DFT results

According to r²SCAN+rVV10, P63/mmc GaSe(0001) on P63/mmc MoSe2(0001) has a work of separation W_sep of 0.254 J/m², a minimum interfacial distance of 3.65 angstrom and an interfacial dipole of -0.0305 eV. At the HSE06 with r²SCAN's spin-orbit shift level, the MgBr2/phosphorene vdW heterojunction shows a calculated band gap Eg of phosphorene of 1.55 eV and a calculated band gap Eg of MgBr2 of 5.90 eV. According to r²SCAN+rVV10 with HSE06 band edges, hexagonal GaN(10-10) on AlInN2(010) [wurtzite (10-10)] has a valence band lineup (GaN measured from AlInN2) of 0.0444 eV and a conduction band lineup (GaN measured from AlInN2) of 0.729 eV. At the DFT (r2SCAN) level, Lu2Ni5B4 [C2/m, no. 12] shows a theoretical density of 9.10 g/cm3, an energy relative to the most stable decomposition products of 41 meV atom⁻¹, a cohesive energy of 5.68 eV atom⁻¹ and a density of states at the Fermi level of 0.41 per eV per atom. According to r²SCAN+rVV10, AgBr(111) on top of InP(111)B, fit 3 has a work of separation W_sep of 0.894 J/m², a minimum interfacial distance of 2.38 angstrom and an interfacial dipole of 0.819 eV. At the hybrid DFT (HSE06) level, alpha-quartz-type gallium(III) arsenate shows a calculated min. direct gap of 5.49 eV and a calculated electronic band gap Eg with SOC included of 5.41 eV. At the r²SCAN+rVV10 with HSE06 band edges level, R-3m MgB9N(0001) on P42/mnm MgF2(101) shows a valence band lineup (MgB9N measured from MgF2) of 5.33 eV and a conduction band lineup (MgB9N measured from MgF2) of -1.95 eV. According to r²SCAN+rVV10, Ni(111) on top of KTbS2(0001) (remark: this method failed a lab check: work of separation) has a work of separation W_sep of 0.415 J/m². At the r²SCAN+rVV10 level, SrZnO2(101) on top of hexagonal CdS(10-10) shows a work of separation W_sep of 0.824 J/m², a minimum interfacial distance of 2.20 angstrom and an interfacial dipole of -2.05 eV. According to r²SCAN+rVV10, fluorite-structured CdF2(110) covered by Pt(111) has an equilibrium interface separation deq of 2.28 angstrom. At the r²SCAN+rVV10 with HSE06 band edges level, NaInS2(10-14) on WSe2(0001) shows a valence band lineup (NaInS2 measured from WSe2) of -0.874 eV and a conduction band lineup (NaInS2 measured from WSe2) of 0.515 eV. According to HSE06 with r²SCAN's spin-orbit shift, the WSe2/PbI2 vdW heterojunction has a calculated band gap Eg of PbI2 of 2.54 eV and a calculated band gap Eg of WSe2 of 1.72 eV. At the r²SCAN+rVV10 level, ZrAl3(101) on top of α-W(110), fit 3 shows a work of separation W_sep of 4.18 J/m², a minimum interfacial distance of 2.46 angstrom and a Φ(ZrAl3) − Φ(W) of -0.773 eV. According to r²SCAN+rVV10, PtSn(10-11) on top of PtIn2(111) has a work of separation W_sep of 2.13 J/m², a minimum interfacial distance of 2.65 angstrom and a Φ(PtSn) − Φ(PtIn2) of 0.595 eV. According to r²SCAN+rVV10 with HSE06 band edges, SiO2(100) (P41212) on Ba2ZnSb2(010), fit 2 has a valence band lineup (SiO2 measured from Ba2ZnSb2) of -5.31 eV and a conduction band lineup (SiO2 measured from Ba2ZnSb2) of 1.63 eV. At the DFT (r2SCAN) level, the GaN/amorphous Si0.8Y0.2O1.9 interface (remark: a learned potential made the glass) shows a density of the insulating layer of 2.66 g/cm3 and a gate dielectric optical permittivity ε_opt of 2.35. According to r²SCAN+rVV10, Fm-3m ZrO2(110) on Pmc21 AlGaN2(100) [wurtzite (11-20)] has a work of separation W_sep of 2.08 J/m², a minimum interfacial distance of 1.76 angstrom and an interfacial dipole of -1.77 eV. According to r²SCAN+rVV10 with HSE06 band edges, ZnAl2O4(110) covered by ZrTe(10-10) (remark: this method failed a lab check: a barrier's change between two metals on one substrate) has an n-type SBH of 2.06 eV and a p-type SBH of 3.98 eV. According to r²SCAN+rVV10, WN(10-10) on top of Ca4Bi2O(001) has a minimum interfacial distance of 2.53 angstrom and an interfacial dipole of 0.954 eV. At the r²SCAN+rVV10 with HSE06 band edges level, MgO(100) on Mg3NF3(100) shows a valence band lineup (MgO measured from Mg3NF3) of -1.11 eV and a conduction band lineup (MgO measured from Mg3NF3) of 0.0987 eV. At the r²SCAN+rVV10 level, NdSe2(100) on top of GaAs(100), fit 2 shows a work of separation W_sep of 0.833 J/m², a minimum interfacial distance of 2.74 angstrom and an interfacial dipole of -0.0895 eV. At the r²SCAN+rVV10 with HSE06 band edges level, CuCl(110) on hexagonal BN(0001) shows a valence band lineup (CuCl measured from BN) of 1.45 eV and a conduction band lineup (CuCl measured from BN) of -1.71 eV. According to r²SCAN+rVV10, Cu(111) on top of CaCl2(100) (remark: this method failed a lab check: work of separation) has a work of separation W_sep of 0.432 J/m². According to r²SCAN+rVV10 with HSE06 band edges, TbNiSb(110) on CuGaSe2(110) (remark: 4f levels left out) has a valence band lineup (TbNiSb measured from CuGaSe2) of 0.525 eV and a conduction band lineup (TbNiSb measured from CuGaSe2) of -0.392 eV.